Crystal; Symmetry; System; Method; Shear modulus (Hill average) [GPa]; Young's modulus (Hill average) [GPa]; Elastic constant C11 [GPa]; Elastic constant C12 [GPa]; Elastic constant C13 [GPa]; Elastic constant C33 [GPa]
Gd₂Ag₂In; P4/mbm; keeping the Gd₂Ni₂In lattice; PET-OMat-S (machine-learned potential); 29.31; 81.20; 158.8; 79.98; 114.9; 123.7